The reaction Hf(MeCp)2Me(OMe) → Hf(MeCp)2(OMe)* + Me* (Hf(MeCp)2Me(OMe) = methoxo(methyl)bis(methylcyclopentadienyl)hafnium) on non-crystalline HfO<sub>2</sub> with 6.7 surface OH groups per square nanometer (1.19 nm² of surface per supercell) was studied in optB88-vdW//r²SCAN+rVV10 (remark: r2SCAN+rVV10 missed its lab check on barriers; a lower path may exist; one patch of a glass that a learned potential made; other bonds change too), where its activation barrier from the adsorbed state equals 1.78 eV and its E<sub>TS</sub> relative to the separated reactants equals 0.07 eV.

Within DFT (r2SCAN), a Zn atom (bonded to 4 O; 2.91 Å from the defect) at interstitial H (charge +1; as a hydroxyl; nearest metals In at 2.6 Å, Zn at 2.7 Å, In at 2.7 Å, Ga at 2.7 Å and In at 2.8 Å) in non-crystalline In–Ga–Zn oxide with [In]:[Ga]:[Zn] = 3:1:1 (remark: not checked against measurements; a learned potential made the glass; without the cell's charged background, about 0.2 eV higher per unit of positive charge; with the core hole its sign may differ) is found to have an initial-state Zn 1s binding energy relative to the average for zinc in the defect-free film of 0.20 eV and an initial-state Zn 1s core-level binding energy shift relative to the same atom in the defect-free structure of 0.03 eV.

Within optB88-vdW//rev-vdW-DF2, Al(CH<sub>3</sub>)<sub>3</sub>_ad → Al(CH<sub>3</sub>)<sub>2</sub>_ad + CH<sub>3</sub>_ad on CuAl<sub>2</sub>(001) (θ phase, Al-terminated, 2.2 preadsorbed acac/nm²) (1.83 nm² cell, acac: acetylacetonate) (remark: the same calculation in rev-vdW-DF2 missed its lab check on clean surfaces' barriers; the layer has a lower arrangement that the search missed; the layer rearranges into a higher form than its reference, and a lower one may exist; the barrier may be too low, as DFT didn't follow the whole path; getting through the layer probably has a higher barrier; it binds differently on the clean surface; the clean surface's cell may differ in width) is found to have a coverage-induced shift of the transition-state energy from its clean-surface value, both relative to the gas phase of 1.28 eV.

Within HSE06-D3//r²SCAN+rVV10, SiHMe3 adsorbed on dried amorphous SiO2, with strained, exposed Si and 1.4 free OH per nm² (coverage 0.69 per nm², reacted: split into SiC3H9 (on O) and H (on Si), 1 Si-H bond opened) (remark: the same calculation in r2SCAN+rVV10 missed its lab check; one small patch, and a learned potential made the glass; the surface is metastable, as it has a lower form; other products may be lower) is found to have a reaction energy for chemisorption from the gas, with reaction at the surface (negative = exothermic) of -3.27 eV.

the gas-phase reaction Bi(vinyl)3 → BiH(vinyl)2 + C2H2 was studied in transition-state theory on r²SCAN-D4//PBE0-D3(BJ) (remark: not checked against measurements; the program warned about an electronic state; a lower saddle may have been missed), where its decadic logarithm of k∞ in s⁻¹ at a temperature of 200 °C equals -13.0, its decadic logarithm of k∞ in s⁻¹ at a temperature of 300 °C equals -8.1 and its decadic logarithm of k∞ in s⁻¹ at a temperature of 400 °C equals -4.7.

Within DFT (r2SCAN), an O atom (bonded to 1 In, 1 Ga and 1 Zn; 2.93 Å from the defect) at interstitial H (charge +1; as a hydroxyl; nearest metals Ga at 2.4 Å, In at 2.6 Å, In at 2.9 Å, Zn at 3.0 Å and Ga at 3.1 Å) in amorphous In-Ga-Zn oxide (In:Ga:Zn = 2:3:1) (remark: not checked against measurements; a learned potential made the glass; includes a lasting rearrangement of the glass; without the cell's charged background, about 0.2 eV higher per unit of positive charge; with the core hole its sign may differ) is found to have an initial-state O 1s binding energy relative to the average for oxygen in the defect-free film of 0.20 eV and an initial-state O 1s core-level binding energy shift relative to the same atom in the defect-free structure of 0.06 eV.

Within r²SCAN-D4//ωB97X-D3(BJ), the gas-phase dissociative ionization e⁻ + SiCpF3 → SiCpF2⁺ (rearranged) + F + 2 e⁻ (remark: not checked against measurements) is found to have a minimum energy thermochemically required for the reaction at 0 K of 13.45 eV.

Sc on C's site in 3C-SiC in F-43m (charge +3, Sc relaxed off the site, like an interstitial beside a vacancy, no free-carrier scattering, 1e20 defects/cm³) was studied in PBEsol (partly with r²SCAN force constants) + T-matrix and Boltzmann transport (remark: the same calculation in r2SCAN missed its lab check on dopants that give free carriers; the defect's scattering is probably a little low; from a small supercell, whose images affect the defect strongly), where its lattice thermal conductivity at room temperature with a boundary scattering length of 20 nm equals 25.5 W/mK, its lattice thermal conductivity at room temperature with a boundary scattering length of 100 nm equals 49.2 W/mK and its lattice thermal conductivity at room temperature with a boundary scattering length of 1000 nm equals 73.9 W/mK.

Within PBEsol ΔSCF on r²SCAN+rVV10 geometries, an O atom (in Cl3MoO; bonded to Mo) of reacted MoOCl4 (split into Cl3MoO (on O and Ru) and Cl (on Ru)) on (2×2)-O/Ru(0001) (0.25 ML, hcp hollow) (surface concentration Γ = 0.99 nm⁻²) (remark: its lab check passed, but had no case like this; other products may be lower) is found to have an E<sub>B</sub>(O 1s) (E<sub>F</sub> = 0, calibrated to one experimental line) of 530.28 eV.

Within r²SCAN-D4//ωB97X-D3(BJ), the gas-phase oxidative addition Rh(acac)(cod) + NH3 → RhH(acac)(NH2)(cod) (acac: acetylacetonate, cod: 1,5-cyclooctadiene) (remark: the same calculation in ωB97M-V missed its lab check on transition metals' reaction enthalpies; a species has a lower, rearranged form) is found to have a heat of reaction ΔH at 298 K of 100.8 kJ/mol.

An O atom (bonded to 3 Ga; 3.82 Å from the defect) at interstitial H (charge -1; as a hydroxyl; nearest metals Ga at 2.6 Å, Ga at 2.6 Å, In at 2.8 Å, Ga at 3.1 Å and Ga at 3.1 Å) in non-crystalline In-Ga oxide of metal composition In:Ga = 1:5 was studied in LAK on r²SCAN geometries (remark: such values missed their lab check; a learned potential made the glass; metals trap two of the electrons, and in HSE06 such forms are almost never as stable as charge +1), where its C_Q (e²qQ/h) of ¹⁷O equals 5.05 MHz.

Within B2GP-PLYP-D3(BJ)//ωB97X-D3(BJ), the gas-phase dissociation Rh(NH2)2 → Rh(NH2) + NH2 (remark: not checked against measurements) is found to have a bond dissociation energy (BDE) at 0 K of 2.93 eV.

H2 adsorbed on a full inhibitor layer of (dimethylamino)trimethylsilane (bound by SiMe3(NMe2) + H* → SiC3H9* + C2H7N; 2.7 per nm²) on amorphous Al2O3 with 7.2 OH per nm² (1.11 nm² cell, gas at 10 Pa) was studied in transition-state theory on r²SCAN+rVV10 (remark: this method missed its lab check on layers' densities and losses; one patch of a glass that a learned potential made; the slab has a lower form), where its base-10 logarithm of the equilibrium fractional coverage of the intact adsorbate at 250 °C, without reactions equals -7.2.

the gas-phase dissociative ionization e⁻ + Mo(MeCp)(NO) → Mo(MeCp)⁺ + NO + 2 e⁻ was studied in r²SCAN-D4//ωB97X-D3(BJ) (remark: not checked against measurements; a ground state's spin is unsure), where its minimum energy thermochemically required for the reaction at 0 K equals 9.55 eV.

an isolated pair of neutral He and Fe atoms (lowest electronic state found, relative to the separate atoms) was studied in scalar-relativistic ωB97M-V (remark: not checked against measurements), where its V(r = 2 Å) equals 0.607 eV, its V(r = 2.2 Å) equals 0.407 eV, its V(r = 2.4 Å) equals 0.260 eV, its V(r = 2.6 Å) equals 0.159 eV, its V(r = 2.8 Å) equals 0.093 eV and its V(r = 3 Å) equals 0.053 eV.

Interstitial F next to interstitial H in monoclinic ZrO2 in P21/c (charge 0, C1 symmetry, local vibrational mode: the 2nd highest of 2, a bend or wag of H across its bond to O) was studied in DFT (r2SCAN) (remark: the structure may be metastable in r2SCAN), where its mode kinetic energy fraction on the defect H equals 0.83 and its fraction of the mode's kinetic energy on one O atom 0.97 Å from the defect H atom equals 0.10.